At the PBE+D3(BJ) level, a freestanding sheet of BiSb3S3Te3 (space group Cm) (2 layers) (remark: doubtful) shows a VBM depth below vacuum of 4.3 eV.

At the HSE06@PBE level, the GaAlAsSb(11-20) surface (space group P3m1) (8.4 Å film) shows a VBM depth below vacuum of 5.3 eV.

According to PBE, a freestanding sheet of GeSi3H (with Br for the outermost H) has a VBM depth below vacuum of 5.2 eV.

According to PBE, the (010) surface of GaAl4AsSb4 (space group P1) (4.3 Å film) has a VBM depth below vacuum of 5.2 eV.

According to HSE06@PBE, the Pb3SSeTe(11-20) surface (space group P3m1) (4.3 Å film) has a VBM depth below vacuum of 5.1 eV.

According to PBE+D3, the ordered Ga0.5Al0.5N(11-20) surface (space group P3m1) (7.9 Å film) has a VBM depth below vacuum of 5.7 eV.

According to PBE+D3(BJ), a sheet of CuGaBr4 (space group P2/m) (3 layers) has a VBM depth below vacuum of 5.2 eV.

According to PBEsol, a freestanding sheet of ScBiSb2Te6 (remark: doubtful) has a VBM depth below vacuum of 4.9 eV.